Calculated properties

Formula	Symmetry	System	Method	Remark	Electron effective mass [m_e]
Na2PdCl6	R-3, No. 148	-	DFT (LDA)	-	1.81
Ag2C2N2TeS	Pmn2_1, No. 31	-	DFT-PBEsol	-	0.50
ScBiSb2Se6	Cm, No. 8	2D sheet, 2 layers	r²SCAN+rVV10	-	0.22
GeBi2S4	R-3m, No. 166	2D sheet, 2 layers	rVV10	-	0.16
CaSb2F12	C2	sheet, 2 layers	DFT (LDA)	-	0.90
ScBi2AlO6	P21/c	-	DFT-r2SCAN	doubtful	0.59
SnGe2ZnO4	Pm	-	rVV10	-	0.62
HfSeH2	R-3m, No. 166	2D sheet, 1 layer	rVV10	-	0.94
AgAuCl4	C2/c, No. 15	-	optB88-vdW	-	1.20
YAuO2	R-3m, No. 166	-	r²SCAN+D3(BJ)	-	0.41
HfSeHBr	R3m, No. 160	2D sheet, 1 layer	rVV10	doubtful	0.41
Al3Ga3N5P	P1	-	TASK	-	0.25
HgGaTeI	P3m1, No. 156	2D sheet, 1 layer	optB88-vdW	-	0.13
Na2ScSbSe4	P2/m, No. 10	-	SG4	doubtful	0.21
In7GaSe5S3	Pm, No. 6	2D sheet, 2 layers	r²SCAN+D3(BJ)	-	0.20
SnPt2Se6	P-31m	-	rev-vdW-DF2	doubtful	0.56
GaB5N6	P-62m, No. 189	-	LAK	-	1.00
Bi2SSe2	R3m, No. 160	2D sheet, 2 layers	r²SCAN+rVV10	-	0.14
K2PtIBr3	Amm2	-	TPSS	-	0.65
Ag2SiS3	Cmc2_1, No. 36	-	LMBJ	-	0.34
Zn4SiGe3O12	Cm	-	DFT-PBEsol	-	0.34
La3Au3As2PH3	R3	-	DFT-r2SCAN	doubtful	0.24
In2Ga2TeSe2S	Pm, No. 6	-	r²SCAN+D3(BJ)	-	0.20
BaSr2CaO4	P4/mmm, No. 123	-	DFT-r2SCAN	-	0.53
MgCu2SiSSe3	Cm, No. 8	-	DFT-PBEsol	-	0.14
WMo2S5Te	Cm	sheet, 2 layers	vdW-DF-cx	-	0.51
AgBi3O4Br2	Amm2, No. 38	-	vdW-DF3-opt1	-	0.40
ZnAl2SiAs4	I-42m, No. 121	-	DFT-r2SCAN	doubtful	0.35
MgHgZn2Te4	I-42m	-	DFT-r2SCAN	-	0.12
Mg3ZnHgSTe4	Cm	-	DFT-PBEsol	doubtful: the gap is so narrow that the bands may be inverted	0.11
AgAlSeS	I2_12_12_1, No. 24	-	DFT-PBEsol	-	0.17
Al2S2Se	C2/m, No. 12	2D sheet, 2 layers	HISS	doubtful	0.74